Calculated properties

HSE06 ΔSCF on r2SCAN geometries run on a-In-Zn-O (cation ratio In:Zn = 5:1), In atom (with a share of the trapped electrons; neighbours O at 2.10, 2.15, 2.19, 2.33 and 2.60 Å; nearest metal In at 3.10 Å; 1.85 Å from the defect) at an O vacancy (charge 0; the missing O was bonded to 3 In; nearest metals In at 1.7 Å, In at 1.8 Å, In at 2.1 Å, In at 3.5 Å and In at 3.8 Å) (remark: not checked against measurements; a learned potential made the glass; it may ionize in a larger cell) finished: XPS chemical shift ΔE_b of the In 3d level relative to its mean in the defect-free film = -0.30 eV